Simulation summary

r²SCAN+rVV10 run on ZrTi3S8 [R-3m] (remark: doubtful: it includes the strain energy of another functional's geometry) finished: ΔE_f = -1.62 eV/atom